Computed values

Within DFT-PBE, a (11-20)-oriented surface of Li<sub>4</sub>CdP<sub>2</sub> in R-3m (slab thickness = 6.6 Å) is found to have a valence band maximum below the vacuum level of 4.20 eV.
Within DFT (LDA), a (11-20)-oriented surface of InGaNSb in P3m1 (slab thickness = 3.9 Å) is found to have a valence band maximum below the vacuum level of 5.02 eV.
A (010)-oriented surface of baddeleyite-type TaNO (slab thickness = 10.1 Å) was studied in HSE06@PBE, where its valence band maximum below the vacuum level equals 3.93 eV.
Within DFT-PBEsol, a (110) film of GaSb (about 9 Å thick) is found to have a valence band maximum below the vacuum level of 4.53 eV.
Within DFT-PBE, a (001)-oriented surface of Na<sub>4</sub>OBr<sub>2</sub> in I4/mmm (slab thickness = 21.8 Å) is found to have a valence band maximum below the vacuum level of 4.00 eV.
Within DFT (r2SCAN), a (11-20)-oriented surface of InGaPAs in R3m (slab thickness = 8.3 Å) is found to have a valence band maximum below the vacuum level of 5.39 eV.
Within DFT (LDA), a (11-20)-oriented surface of SnSi<sub>2</sub>Ge<sub>3</sub> in P3m1 (4.0 Å thick hydrogen-passivated film) is found to have a valence band maximum below the vacuum level of 5.08 eV.
Within HSE06@PBE, the (110) surface of GeSiO4 in I41md (8.6 Å film) is found to have a valence band maximum below the vacuum level of 9.89 eV.
Within DFT (LDA), a (100)-oriented surface of Cd<sub>3</sub>S<sub>2</sub>Se in Imm2 (slab thickness = 8.4 Å) is found to have a valence band maximum below the vacuum level of 6.11 eV.
Within DFT (LDA), a (110)-oriented surface of chalcopyrite CuTlSe<sub>2</sub> (slab thickness = 4.1 Å) is found to have a valence band maximum below the vacuum level of 5.07 eV.
Within DFT (LDA), a sheet of Si<sub>6</sub>As<sub>5</sub>P (remark: doubtful) is found to have a valence band maximum below the vacuum level of 5.49 eV.
Within WC, a (110)-oriented surface of zinc-blende InSb (slab thickness = 6.9 Å) is found to have a valence band maximum below the vacuum level of 4.50 eV. As measured, it has an ionisation energy of 4.77 eV (single crystal, (110) face, photoelectric threshold).
Within DFT (LDA), a (101)-oriented surface of Li<sub>2</sub>PdH<sub>4</sub> in I4/mmm (slab thickness = 11.0 Å) is found to have a valence band maximum below the vacuum level of 5.59 eV.
Within hybrid DFT (HSE06), a (010)-oriented surface of InAl<sub>3</sub>AsBi<sub>3</sub> in Cm (slab thickness = 8.9 Å) is found to have a valence band maximum below the vacuum level of 4.81 eV.
Within r2SCAN+D3(BJ), a sheet of InGaS<sub>2</sub> in P-3m1 (1 ML) (remark: doubtful) is found to have a valence band maximum below the vacuum level of 6.83 eV.
Within DFT (LDA), a sheet of SnGeSSe in Pmc2<sub>1</sub> (2L) (remark: doubtful) is found to have a valence band maximum below the vacuum level of 5.11 eV.